r2SCAN+rVV10 gives a vacuum-separated HfO2 (011) slab containing 7 cation planes and constructed from the non-centrosymmetric orthorhombic structure (space group Pca2_1) (polar axis [001], no adsorbates) (remark: not checked against measurements; it may have no barrier to the lower form; only metastable) an interplanar spacing of cation planes 1 and 2, indexed from the surface the polarization points toward of 1.347 Å, an interplanar spacing of cation planes 2 and 3, indexed from the surface the polarization points toward of 2.017 Å, an interplanar spacing of cation planes 3 and 4, indexed from the surface the polarization points toward of 1.754 Å, an interplanar spacing of cation planes 4 and 5, indexed from the surface the polarization points toward of 1.743 Å, an interplanar spacing of cation planes 5 and 6, indexed from the surface the polarization points toward of 1.935 Å and an interplanar spacing of cation planes 6 and 7, indexed from the surface the polarization points toward of 1.499 Å.
r2SCAN+rVV10 predicts that a (0001) slab in vacuum with 2 cation layers cleaved from bulk wurtzite AlN (space group P6_3mc) (2×2 cell, with 3 × (OH⁻ added on the positive face and H⁺ added on the negative face) per 33 Å² cell, faces named by its polarization as cut) (remark: not checked against measurements; the film left that phase as it relaxed, and what it became depends on the search; the phase may yet survive in DFT) has an interplanar spacing of cation planes 1 and 2, indexed from the surface the polarization points toward of 2.689 Å.
r2SCAN+rVV10 gives a vacuum-separated ZrO2 (100) slab containing 2 cation planes and constructed from the cubic structure (space group Fm-3m) (bare slab, symmetry preserved) (remark: not checked against measurements; keeps its phase only while its symmetry is held) an out-of-plane distance between metal-ion layers 1 and 2, numbered from each free surface and averaged over the two of 2.555 Å.
r2SCAN+rVV10 predicts that a (10-10) slab in vacuum with 6 cation layers cleaved from bulk wurtzite ZnO (space group P6_3mc) (2×1 surface unit cell, area 34 Å², HF adsorbed on both sides, 3 on each) (remark: not checked against measurements) has an out-of-plane distance between metal-ion layers 1 and 2, numbered from each free surface and averaged over the two of 2.857 Å, an out-of-plane distance between metal-ion layers 2 and 3, numbered from each free surface and averaged over the two of 2.804 Å and an out-of-plane distance between metal-ion layers 3 and 4, numbered from each free surface and averaged over the two of 2.800 Å.
r2SCAN+rVV10 gives a free-standing θ-Al2O3(010) slab (C2/m) with 3 cation layers (indexed with a = 11.8 Å, b = 2.9 Å, c = 5.6 Å, no adsorbates) (remark: not checked against measurements; the film left that phase as it relaxed, and what it became depends on the search) an out-of-plane distance between metal-ion layers 1 and 2, numbered from each free surface and averaged over the two of 1.484 Å.
r2SCAN+rVV10 gives an antipolar Pbca Hf0.5Zr0.5O2 (100) slab in vacuum (6 cation layers) (layered order with alternate Hf and Zr planes, 10.0 × 5.2 × 5.1 Å reference cell for indices, +1.5% biaxial lattice strain, no surface passivation) (remark: not checked against measurements) an out-of-plane distance between metal-ion layers 1 and 2, numbered from each free surface and averaged over the two of 2.218 Å, an out-of-plane distance between metal-ion layers 2 and 3, numbered from each free surface and averaged over the two of 2.681 Å and an out-of-plane distance between metal-ion layers 3 and 4, numbered from each free surface and averaged over the two of 2.267 Å.
r2SCAN+rVV10 gives an unsupported 8-cation-layer slab model of the (01-12) surface of α-Ga2O3 (corundum, R-3c) (orientation given for a 5.0 × 5.0 × 13.4 Å bulk cell, each surface carrying 3 adsorbed H2O per 27 Å²) (remark: not checked against measurements) an out-of-plane distance between metal-ion layers 1 and 2, numbered from each free surface and averaged over the two of 1.633 Å, an out-of-plane distance between metal-ion layers 2 and 3, numbered from each free surface and averaged over the two of 2.072 Å, an out-of-plane distance between metal-ion layers 3 and 4, numbered from each free surface and averaged over the two of 1.536 Å and an out-of-plane distance between metal-ion layers 4 and 5, numbered from each free surface and averaged over the two of 2.098 Å.
r2SCAN+rVV10 predicts that a free-standing (100) film of 6 cation layers cut from body-centred tetragonal (P42/mnm) GaN (2×1 slab with HF adsorbed on both sides, 2 per 35 Å² on each, indexed to a 5.5 × 5.5 × 3.2 Å cell) (remark: not checked against measurements) has an out-of-plane distance between metal-ion layers 1 and 2, numbered from each free surface and averaged over the two of 2.766 Å, an out-of-plane distance between metal-ion layers 2 and 3, numbered from each free surface and averaged over the two of 2.740 Å and an out-of-plane distance between metal-ion layers 3 and 4, numbered from each free surface and averaged over the two of 2.736 Å.
r2SCAN+rVV10 gives a free-standing (110) film of 10 cation layers cut from rock salt (Fm-3m) MgO (2×2 cell, with 2 × (O replaced by 2 F) on each face per 50 Å² cell) (remark: not checked against measurements) an out-of-plane distance between metal-ion layers 1 and 2, numbered from each free surface and averaged over the two of 1.496 Å, an out-of-plane distance between metal-ion layers 2 and 3, numbered from each free surface and averaged over the two of 1.473 Å, an out-of-plane distance between metal-ion layers 3 and 4, numbered from each free surface and averaged over the two of 1.489 Å, an out-of-plane distance between metal-ion layers 4 and 5, numbered from each free surface and averaged over the two of 1.475 Å and an out-of-plane distance between metal-ion layers 5 and 6, numbered from each free surface and averaged over the two of 1.486 Å.
r2SCAN+rVV10 gives a free-standing slab model of the anatase (I41/amd) TiO2 (001) surface containing 6 cation layers (3 × (NH in place of O) per 57 Å² on each face, 2×2 supercell) (remark: not checked against measurements) an out-of-plane distance between metal-ion layers 1 and 2, numbered from each free surface and averaged over the two of 2.304 Å, an out-of-plane distance between metal-ion layers 2 and 3, numbered from each free surface and averaged over the two of 2.379 Å and an out-of-plane distance between metal-ion layers 3 and 4, numbered from each free surface and averaged over the two of 2.387 Å.
r2SCAN+rVV10 gives a free-standing fluorite-type CeO2 (Fm-3m) nanosheet with (110) faces and 5 cation layers (bare surfaces) (remark: not checked against measurements) an out-of-plane distance between metal-ion layers 1 and 2, numbered from each free surface and averaged over the two of 1.688 Å and an out-of-plane distance between metal-ion layers 2 and 3, numbered from each free surface and averaged over the two of 1.996 Å.
r2SCAN+rVV10 predicts that a free-standing (100)-cut membrane of rutile-structured GeO2 (P42/mnm) comprising 2 cationic layers (bare surfaces) (remark: not checked against measurements; the film left that phase as it relaxed, and what it became depends on the search) has an out-of-plane distance between metal-ion layers 1 and 2, numbered from each free surface and averaged over the two of 2.099 Å.